3C-silicon carbide (F-43m), substitutional Ag on the C site, charge state +3, free-carrier scattering neglected
functional: HSE06 (partly with r2SCAN force constants) + T-matrix and Boltzmann transport
remark: the same calculation in r2SCAN missed its lab check on dopants that give free carriers; the defect's scattering is probably a little low; rough, as it's largely extrapolated to long waves; from a small supercell, whose images affect the defect strongly
phonon thermal conductivity at 300 K and a defect density of 1 × 10²¹ cm⁻³: 39.8 W/(m K)

two-atom system of uncharged Sc and Hf in free space, energy: CM frame, scattering: classical, potential: repulsive part, state: lowest found
functional: scalar-relativistic ωB97M-V
remark: not checked against measurements
momentum-transfer cross section at 100 eV: 4.16 Å²
momentum-transfer cross section at 300 eV: 2.61 Å²
momentum-transfer cross section at 1000 eV: 1.44 Å²
momentum-transfer cross section at 3000 eV: 0.762 Å²

surface reaction Mo(NH)Cl4(ads) → MoCl4(ads) + NH(ads) on Mo/N-terminated β-Mo2N(001)
functional: rev-vdW-DF2
remark: this method puts whole depositions too far uphill
energy change of the surface reaction, each species adsorbed on its own: -0.49 eV

Ce-alloyed polar Pca2₁ Hf0.5Zr0.5O2 with Ce on 6.25% of cation sites, Hf15Zr15Ce2O64 SQS supercell, one configuration, matched to the polar phase's (111) plane at +2% biaxial strain, own lowest-energy orientation
functional: DFT-r2SCAN
remark: not checked against measurements
energy relative to the polar orthorhombic Pca2_1 film: 0.0 meV per formula unit

zinc-blende Si0.5Ge0.5, substitutional Tc on the Si site, ordered alloy, total magnetic moment 1 μB for q = 0 and 0 μB for q = -1
functional: HISS
remark: such barriers missed their lab check, and real ones can be far lower
classical activation energy for electron capture at charge 0, from the CC diagram: 1.29 eV
E_b (Marcus), electron capture, q = 0: 1.57 eV
ΔE_b for h⁺ capture (Marcus), initial charge state -1: 1.68 eV

quartz (silica) (P3_221), substitutional C on the Si site, charge +1, spin 1/2, about C1 symmetry, nucleus: Si with 4 O at 1.60 to 1.66 Å, 1.66 Å from the atom with the most spin
functional: r2SCAN on HSE06 geometries
local spin population from Voronoi analysis: -0.007 electrons

PdBr + Br channel of gas-phase PdBr2 dissociation
functional: ωB97M-V//ωB97X-D3(BJ)
remark: not checked against measurements
bond dissociation energy at 0 K: 1.57 eV

an N dangling bond (backed by three Ga) near the interface of Al2O3 on GaN(0001), 1.3 Å into the GaN from interface 2, the N face, (000-1), of GaN against Al2O3
functional: DFT-HSE06
remark: one site in one model
net spin moment of the cell at charge -1: 0.00 Bohr magnetons
length of the shortest bond formed by the N atom, with Ga, charge state -1: 1.86 Å
q_IAO(N), charge state -1: -0.92 e

an isolated pair of neutral Li and Ta atoms, lowest electronic state found, positive if the Ta end is positive
functional: scalar-relativistic r2SCAN
permanent dipole moment (PDM) at R = 0.4 Å: 0.77 D
permanent dipole moment (PDM) at R = 0.45 Å: 0.71 D
permanent dipole moment (PDM) at R = 0.5 Å: 0.92 D
permanent dipole moment (PDM) at R = 0.6 Å: 1.40 D
permanent dipole moment (PDM) at R = 0.7 Å: 1.79 D
permanent dipole moment (PDM) at R = 0.8 Å: 1.96 D

second intermediate in the aqueous cleavage of the Si-O bond of Si(OH)3-OB(OH)2 (a cluster model of borosilicate glass) by HF2⁻, 3 further explicit waters, etchant at 1 mol/L, associative path; at this point: adduct
functional: ωB97M-V/SMD//B3LYP-D4
WBI of the Si–O bond to the leaving group: 0.32
charge of the central Si in Knizia's intrinsic atomic orbital scheme: 1.94 e
charge of the departing O atom in the intrinsic atomic orbital basis: -0.73 e
Wiberg bond order of the new Si–F bond: 0.53

bare Cu(111), reaction [C4H9S]* + MoO2Cl2 → Cl* + [C4H9S]MoO2Cl at a full inhibitor layer of butanethiol (bound by BuSH → C4H9S* + ½ H2; 6.1 per nm²), less one molecule per cell,, 1.48 nm² cell, gas at 10 Pa
functional: transition-state theory on optB88-vdW//r2SCAN+rVV10
remark: not checked against measurements; with estimated vibrations
Arrhenius-form activation energy for release of the gaseous product from the surface at 400 °C: 1.25 eV
log10 k in s⁻¹ for the product desorption step at 400 °C: 8.9

O-for-Se substitution in suspended single-layer penta-PdSe2
functional: DFT-HSE06
remark: such sites, shapes and spins missed their lab check
μ_spin, net, at charge 0: 0.0 Bohr magnetons
O–Se bond length to the nearest neighbor (q = 0): 1.82 Å
Bader charge of O for the defect in charge state 0: -1.01 e
μ_spin, net, at charge -1: 1 Bohr magnetons
O–Se bond length to the nearest neighbor (q = -1): 1.80 Å
Bader charge of O for the defect in charge state -1: -1.01 e

gas-phase dissociative electron attachment e⁻ + SnHMe2 → SnMe2 + H⁻
functional: CCSD(T)//ωB97X-D3(BJ)
remark: not checked against measurements
thermochemical threshold at 0 K: 1.20 eV

slab model of the orthorhombic Pca21 Hf0.5Zr0.5O2 (100) surface (free-standing, 6 cation layers), P ∥ c, alternating Hf/Zr planes, ε_biaxial = -1.5%, clean
functional: r2SCAN+rVV10
remark: not checked against measurements
average metal–oxygen bond distance for O bonded to 2 cations at the positively poled surface: 2.01 Å
mean QTAIM charge of O with 2 nearest-neighbour cations at the polarisation's positive face: -1.27 e
average metal–oxygen bond distance for O bonded to 3 cations at the positively poled surface: 2.06 Å
mean QTAIM charge of O with 3 nearest-neighbour cations at the polarisation's positive face: -1.30 e
average metal–oxygen bond distance for O bonded to 4 cations at the positively poled surface: 2.21 Å
mean QTAIM charge of O with 4 nearest-neighbour cations at the polarisation's positive face: -1.34 e

a shorted capacitor of wurtzite Al0.67Sc0.33N (0001) between V-ended VN(111) electrodes, 8 cation planes thick, ordered alloy with zigzag chains of the rarer cation, rock-salt VN strained to fit the film, abrupt single-domain model
functional: r2SCAN+rVV10
remark: not checked against measurements; an electrode reconstructed
polarisation perpendicular to the film for its central atomic structure at E = 0, relative to the h-BN-like layered phase: 110.7 μC/cm2
mid-film electric displacement: 113.0 μC/cm2
out-of-plane lattice strain in the center of the film relative to bulk under the same in-plane strain: 0.5 %

O vacancy near the amorphous HfO2/amorphous Al2O3 interface, 1.0 Å from interface 2 in a-Al2O3, coordinated by 2 Al and 1 Hf, E_F at the a-HfO2 VBM, chemical potential referenced to O2 molecules
functional: HISS
remark: one site in one model; not converged with the cell's size; a lower structure may be missing; not checked against measurements
defect formation energy in charge state +2: -2.10 eV

orthorhombic Ni4Ca4Ge3 (Cmcm), relaxed using the r2SCAN functional, a the shortest axis and c the longest
functional: PBEsol + Boltzmann transport with a constant mean free path
remark: the same calculation in r2SCAN missed its lab check; so anisotropic that a polycrystal's value can lie far from the mean
apparent charge-carrier density from the modulus of the mean Hall constant at 295 K: 1.27 ×10²² cm⁻³
Hall mobility per nm of mean free path at 295 K: 2.34 cm²/Vs

clean TiN (100) facet, reaction MoCl5 → MoCl4* + Cl* at a full inhibitor layer of trimethoxy(phenyl)silane (bound by SiPh(OMe)3 → SiC8H11O2* + CH3O*; 1.1 per nm²), 10 Pa gas pressure, 1.78 nm² cell
functional: transition-state theory on optB88-vdW//r2SCAN+rVV10
remark: not checked against measurements; its electronic state is in doubt; with estimated vibrations
Arrhenius activation energy referenced to the adsorbed state at 400 °C: 0.95 eV
log k (base 10, k in s⁻¹) for the surface reaction from the adsorbed state at 400 °C: 6.1
log10 of the back-reaction rate constant in s⁻¹ at 400 °C: 8.6
log10 of the site-normalised forward rate (s⁻¹) at 400 °C, reverse step neglected: 4.1

GeSi3 (P-4m2), Pt on Si's site, an ordered alloy, on the 1c site with 4 Si neighbours at a mean 2.36 Å
functional: DFT-r2SCAN
nearest-neighbor Pt-Si distance (charge state -1): 2.32 Å
off-center displacement of Pt (charge state -1): 0.16 Å

zinc-blende GaAs (F-43m), interstitial Li
functional: r2SCAN with HSE06 band edges + a hydrogenic model with r2SCAN's band mass
remark: a lower state may be missing; spin-orbit coupling matters here, and is left out
donor level (1+/0) above E_v: 1.35 eV
donor level (1+/0) below E_c: 0.01 eV

Zr(NMe2)4 adsorbed on hydroxylated wurtzite ZnO(10-10), with 3.0 terminal OH, 3.0 bridging OH and 3.0 H2O per nm², coverage 0.75 per nm², reacted: ZrC8H25N4 (with H from the surface, on O), 1 C-H bond opened and 1 N-H bond formed
functional: HSE06-D3//r2SCAN+rVV10
remark: not checked against measurements; other products may be lower
reactive adsorption energy from the gas (negative if exothermic): -2.21 eV

two-atom system of uncharged F and Ba in free space, energy: CM frame, scattering: classical, potential: repulsive part, state: lowest found
functional: scalar-relativistic CCSD(T)
remark: not checked against measurements; a point of its curve is missing
momentum-transfer cross section at 1000 eV: 1.01 Å²
momentum-transfer cross section at 3000 eV: 0.466 Å²

reaction Ti(cyclo[CCHCHCHCH])(N(CH3)2)3* → Ti(N(CH3)2)3* + cyclo[CCHCHCHCH]* on Al-terminated Al3Ti(110)
functional: rev-vdW-DF2
remark: this method missed its lab check; the barrier may be too low, as DFT didn't follow the whole path
forward activation barrier from the adsorbed reactant: 0.55 eV

amorphous InGaZnO4 of low density (4.75 g/cm³), 96 O atoms, defect-free, quenched sample 2
functional: LAK on r2SCAN geometries
remark: such values missed their lab check; a learned potential made the glass
overall mean magnitude of the ¹⁷O NMR quadrupolar coupling C_Q: 4.03 MHz
mean absolute ¹⁷O quadrupolar coupling constant C_Q over the 73 sites coordinated by 3 metal atoms: 4.52 MHz
mean absolute ¹⁷O quadrupolar coupling constant C_Q over the 23 sites coordinated by 4 metal atoms: 2.46 MHz